Calculated properties

At the r²SCAN+rVV10 level, an iridium dopant on a cobalt site in Heusler AlCo2Ta (1/16 substitution) shows an average DOS within approximately ±0.4 eV of the Fermi level of 0.201 states/eV per atom, a spin polarization ratio near the Fermi energy of 98.56 %, a net spin magnetic moment per cell of 16 Bohr magnetons and a max. atomic spin moment m_s of 1.255 Bohr magnetons.
According to DFT-PBEsol, a mercury dopant on a zinc site (next to 8 Pt and 4 Zn) in orthorhombic Zn3Pt5 (space group Cmmm) (Hg doping level: 8.33%) has an average DOS within approximately ±0.4 eV of the Fermi level of 0.530 states/eV per atom.
According to HSEsol, a bismuth dopant on a tellurium site in trigonal W3TaSe7Te (space group P3m1) (1/4 substitution) has an average DOS within approximately ±0.4 eV of the Fermi level of 0.148 states/eV per atom.
At the DFT-r2SCAN level, orthorhombic AgIrMoW (space group Pmm2) shows an average DOS within approximately ±0.4 eV of the Fermi level of 0.701 states/eV per atom.
At the DFT-PBEsol level, a magnesium dopant on a tin site in fluorite-type Sn2Pt (space group Fm-3m) (1/16 substitution) shows an average DOS within approximately ±0.4 eV of the Fermi level of 0.316 states/eV per atom.
At the r²SCAN+rVV10 level, WMoRuNi (space group Pmm2) shows an average DOS within approximately ±0.4 eV of the Fermi level of 0.922 states/eV per atom.
At the rev-vdW-DF2 level, hexagonal Hf4C2SbAs (space group P-6m2) shows an average DOS within approximately ±0.4 eV of the Fermi level of 0.434 states/eV per atom.
According to DFT-PBEsol, neutral antisite tantalum on the molybdenum sublattice in rhombohedral MoTa7 (space group R-3m) (calculated in a cell of 32 atoms) has an average DOS within approximately ±0.4 eV of the Fermi level of 1.155 states/eV per atom.
According to DFT-HSE06, a neutral Se vacancy (site 2 of 5) in a sheet of NbMo4SSe9 (30-atom cell) has an average DOS within approximately ±0.4 eV of the Fermi level of 0.292 states/eV per atom.
At the DFT-r2SCAN level, PtCu4Ag (space group C2/m) shows an average DOS within approximately ±0.4 eV of the Fermi level of 0.317 states/eV per atom and an excess enthalpy over a mechanical mixture of C2/m PtCu5 and C2/m PtAg5 of 25.80 meV atom⁻¹.
According to v2-sregTM, a tin dopant on a gallium site in hexagonal GaTi4GeN2 (space group P-6m2) (1/4 substitution) has an average DOS within approximately ±0.4 eV of the Fermi level of 0.504 states/eV per atom.
According to SCAN, a lead dopant on an arsenic site in hexagonal Zr4C2SbAs (space group P-6m2) (1/4 substitution) has an average DOS within approximately ±0.4 eV of the Fermi level of 0.446 states/eV per atom.
According to HISS, monoclinic Al2ZnY8 (space group C2/m) has an average DOS within approximately ±0.4 eV of the Fermi level of 0.731 states/eV per atom.
At the DFT-r2SCAN level, an iridium dopant on a cobalt site in tetragonal ZrCo2Si2 (space group I4/mmm) (Ir doping level: 10%) shows an average DOS within approximately ±0.4 eV of the Fermi level of 0.476 states/eV per atom.
According to SOGGA, triclinic Ga2Hf5C3 (space group P-1) has an average DOS within approximately ±0.4 eV of the Fermi level of 0.273 states/eV per atom.
According to r²SCAN+SOC, V substituting for Ti in TiNbCo6 (space group Fm-3m) (1 in 4) has an average DOS within approximately ±0.4 eV of the Fermi level of 0.929 states/eV per atom.
According to WC, a lithium dopant on a tantalum site in trigonal Ta2N (space group P-31m) (1/18 substitution) has an average DOS within approximately ±0.4 eV of the Fermi level of 0.326 states/eV per atom.
According to rev-vdW-DF2, an antimony dopant on a tellurium site in orthorhombic SnHfS2Te2 (space group Imma) (1/8 substitution) has an average DOS within approximately ±0.4 eV of the Fermi level of 0.368 states/eV per atom.
At the DFT-r2SCAN level, a manganese dopant on a molybdenum site (site 1 of 2) in hexagonal Co3Ir3Mo2 (space group P-6m2) (1/6 substitution) shows an average DOS within approximately ±0.4 eV of the Fermi level of 0.803 states/eV per atom, a spin polarization ratio near the Fermi energy of -11.77 %, a net spin magnetic moment per cell of 13.6 Bohr magnetons and a max. atomic spin moment m_s of 3.297 Bohr magnetons.
According to DFT-HSE06, a neutral missing palladium atom in hexagonal PtPdGe (space group P63mc) (calculated in a cell of 36 atoms) has an average DOS within approximately ±0.4 eV of the Fermi level of 0.265 states/eV per atom.
At the DFT-PBEsol level, neutral antisite titanium on the zirconium sublattice (site 1 of 2) in monoclinic RuTiZr2N4 (space group P21/m) (calculated in a cell of 32 atoms) shows an average DOS within approximately ±0.4 eV of the Fermi level of 0.280 states/eV per atom.
At the r²SCAN+SOC level, a tin dopant on an aluminum site (7-fold site) in rhombohedral Al7Ag2Mg3 (space group R-3m) (1/28 substitution) (remark: doubtful) shows an average DOS within approximately ±0.4 eV of the Fermi level of 0.313 states/eV per atom.
According to r²SCAN+SOC, a neutral missing phosphorus atom in trigonal Au2Ca2PSb (space group P3m1) (calculated in a cell of 24 atoms) (remark: doubtful) has an average DOS within approximately ±0.4 eV of the Fermi level of 0.162 states/eV per atom.
At the DFT-r2SCAN level, triclinic Ni2Zr6Si5Ge (space group P1) (middle impurity pair) shows an average DOS within approximately ±0.4 eV of the Fermi level of 0.459 states/eV per atom.
At the r²SCAN+SOC level, a gallium dopant on a silicon site (site 7 of 7) in triclinic Sn8Si7C (space group P1) (1/14 substitution) shows an average DOS within approximately ±0.4 eV of the Fermi level of 0.129 states/eV per atom.
At the DFT-HSE06 level, a silver dopant on a rhodium site (next to 8 Ti) in trigonal Rh2MoTi3 (space group P-3m1) (1/12 substitution) shows an average DOS within approximately ±0.4 eV of the Fermi level of 0.372 states/eV per atom.
According to r²SCAN-L, a silver dopant on a platinum site in tetragonal Al4Ni2PtRu (space group P4/mmm) (1/4 substitution) has an average DOS within approximately ±0.4 eV of the Fermi level of 0.403 states/eV per atom.
At the optB88-vdW level, Rh5Si3 (space group Pbam) shows an average DOS within approximately ±0.4 eV of the Fermi level of 0.474 states/eV per atom.
According to r²SCAN+SOC, a phosphorus dopant on a nitrogen site (next to 3 Mo and 2 Zr) in hexagonal MoZrN2 (space group P-6m2) (1/16 substitution) has an average DOS within approximately ±0.4 eV of the Fermi level of 0.415 states/eV per atom.
At the DFT-PBEsol level, cubic AuNi4Yb (space group F-43m) (remark: doubtful) shows an average DOS within approximately ±0.4 eV of the Fermi level of 3.013 states/eV per atom.
At the DFT-r2SCAN level, a silver dopant on an iron site (site 3 of 3) in tetragonal NiPt2Fe2Mn (space group P4/mmm) (1/16 substitution) (remark: not the ground state) shows an average DOS within approximately ±0.4 eV of the Fermi level of 0.617 states/eV per atom, a spin polarization ratio near the Fermi energy of -54.65 %, a net spin magnetic moment per cell of 91.66 Bohr magnetons and a max. atomic spin moment m_s of 3.888 Bohr magnetons.
According to optB88-vdW, a phosphorus dopant on a sulfur site in trigonal Sc5Sb3S (space group P-31m) (1/6 substitution) has an average DOS within approximately ±0.4 eV of the Fermi level of 0.742 states/eV per atom.